Computed values

With WC, we obtain for In$_{2}$AlSb$_{3}$(100) [Pmmn, no. 59] (t$_{film}$ = 10.0 Å) a work function Φ of 4.17 eV. With GGA-PBEsol, we obtain for LaIrO$_{4}$(001) [P2$_{1}$/c, no. 14] (t$_{film}$ = 11.1 Å) a work function Φ of 4.27 eV. Calculations on a film, in (11$\bar{2}$0) orientation, of Mg$_{2}$InN (≈8-Å-thick layer with the outermost In substituted by Sc, indices in the ordered crystal's lattice basis) with r2SCAN meta-GGA yield a work function Φ of 3.56 eV. With r2SCAN meta-GGA, we obtain for Fe$_{3}$B$_{2}$(101) [P4/mbm, no. 127] (t$_{film}$ = 5.0 Å) (remark: doubtful) a work function Φ of 4.34 eV. Calculations on TaWSi$_{4}$(110) [P4/mmm, no. 123] (t$_{film}$ = 11.4 Å) with r2SCAN meta-GGA yield a work function Φ of 4.18 eV. Calculations on a film, in (110) orientation, of Pt$_{3}$Ag$_{7}$ (slab thickness ca. 9 Å, Miller indices {111} in the underlying cubic lattice, Hg substitution at the outermost Ag positions) with DFT-LDA yield a work function Φ of 3.88 eV. With r2SCAN meta-GGA, we obtain for Ba$_{3}$Pd$_{7}$In$_{2}$(100) [C2/m, no. 12] (t$_{film}$ = 4.7 Å) a work function Φ of 2.91 eV. With r2SCAN meta-GGA, we obtain for a neutral In vacancy (5-fold site) in a sheet of In₂SSeTe (35 atoms per supercell) (remark: doubtful: the cells may differ in a second way, such as a distortion that only some of them made, so their differences needn't come from the stated change) a work function Φ of 4.65 eV.